La5Rh2Au5 (space group C2/m) was studied in DFT-r2SCAN, where its plasma frequency equals 2.92 eV, its Fermi velocity vF (rms) equals 3.84 ×10⁵ m/s, its figure of merit ρ0λ equals 23.9 ×10⁻¹⁶ Ω m², its minimum unscreened plasma frequency equals 2.38 eV, its max. plasma freq. equals 3.40 eV and its ρ0λ along the best axis equals 18.1 ×10⁻¹⁶ Ω m².

Within r2SCAN shifted to the HSE06 gap, CuFeRh₄Se₈ (space group F4̄3m) is found to have a long-wavelength index of refraction of 4.50, an electronic dielectric constant of 20.3, a n at 589 nm of 4.00, a lowest photon energy with direct absorption coefficient α_dir ≥ 1 μm⁻¹ of 1.05 eV, a calculated absorption edge offset above Eg of 0.10 eV and a lowest photon energy with direct absorption coefficient α_dir ≥ 10 μm⁻¹ of 1.08 eV.

VP2O7 (space group P21/c) was studied in r2SCAN+U, where its NN P–O separation equals 1.50 angstrom and its NN V–O separation equals 1.84 angstrom.

Within r2SCAN+rVV10, HS₂IO₈ (space group P2₁/c) is found to have a stiffness coefficient c11 of 42.7 GPa, a stiffness coefficient c12 of 7.6 GPa, a stiffness coefficient c13 of 10.1 GPa, a stiffness coefficient c22 of 73.0 GPa, a stiffness coefficient c23 of 13.4 GPa and a stiffness coefficient c33 of 23.7 GPa.

Within DFT-HSE06, BaV2SiO8 (space group C2/m) is found to have a calculated smallest valence-to-conduction band separation at the same k-point of 4.61 eV and a calculated electronic band gap Eg with SOC included of 4.58 eV.

BiWO₄ (space group Cmcm) was studied in r2SCAN+U, where its number of 6s electrons per bismuth atom in filled states equals 1.8, its DOS-weighted average of E − EF over occupied Bi 6s states equals -10.80 eV, its number of 6p electrons per bismuth atom in filled states equals 1.3, its DOS-weighted average of E − EF over occupied Bi 6p states equals -6.13 eV, its number of 5d electrons per tungsten atom in filled states equals 3.3 and its DOS-weighted average of E − EF over occupied W 5d states equals -6.01 eV.

Ba4NiOs2O12 (space group R-3m) was studied in DFT-HSE06, where its calculated smallest valence-to-conduction band separation at the same k-point equals 0.78 eV.

Within r2SCAN+rVV10, Na₂TlYBr₆ (space group R3) is found to have an electron effective mass m* of 3.00 m_e.

Within DFT-r2SCAN, RaLaF5 (space group C2/c) is found to have a Ra-site Vzz of 12.1 ×10²¹ V/m², an EFG asymmetry parameter η at the Ra site of 0.78, a La-site Vzz of 9.94 ×10²¹ V/m², an EFG asymmetry parameter η at the La site of 0.37, a magnitude of e²qQ/h at the La site of 49.5 MHz and a highest ν_NQR(La) of 10.5 MHz.

Within DFT-r2SCAN, YPd₄Zn₂Al (space group R3̄m) is found to have a reflectance (λ = 450 nm) of 40 %, a reflectance (λ = 550 nm) of 57 %, a reflectance (λ = 633 nm) of 68 % and a reflectance (λ = 650 nm) of 69 %.

Within r2SCAN+rVV10, Sc₃SeBr₇ (space group P3m1) is found to have a Sc-site Vzz of 0.28 ×10²¹ V/m², an EFG asymmetry parameter η at the Sc site of 0.76, a magnitude of e²qQ/h at the Sc site of 1.47 MHz, a highest ν_NQR(Sc) of 0.296 MHz, a Se-site Vzz of 0.33 ×10²¹ V/m² and an EFG asymmetry parameter η at the Se site of 0.00.

Within DFT-HSE06, C₃₁H₁₆BF₁₃N₂ (space group P1) is found to have a calculated smallest valence-to-conduction band separation at the same k-point of 2.04 eV and a calculated electronic band gap Eg with SOC included of 2.04 eV.

Within r2SCAN+rVV10, CsAsSe₃ (space group P2₁) is found to have an electron effective mass m* of 0.66 m_e.

Within DFT-r2SCAN, BaAm₂Si₂S₈ (space group Cc) is found to have a volume per atom of 24.9 A^3/atom.

Ca5YPt6 (space group Cmmm) was studied in DFT-r2SCAN, where its width of the hyperbolic frequency range equals 0.00 eV and its mean imaginary part of the interband dielectric function from 800 to 2500 nm equals 42.

Within DFT-r2SCAN, Sr2NiCu3Sn4 (space group P-4m2) is found to have a N(EF) with SOC of 0.44 per eV per atom.